Calculated properties

clean Ru(0001), surface Ru atom (bonded to 9 Ru, and to C and Al of the adsorbate; 0.1 Å above the adsorbate-free surface's top heavy atom; one of 2 alike) beside the adsorbed product of the step AlMe3 → AlMe2* + Me*, coverage 0.99 × 10¹⁴ cm⁻² by r²SCAN+rVV10 (remark: the product may have lower forms) => shortest bond length Ru-Ru 2.60 Å, longest bond length Ru-Ru 2.86 Å, bond length Ru-C (to the adsorbate) 2.18 Å, bond length Ru-Al (to the adsorbate) 2.61 Å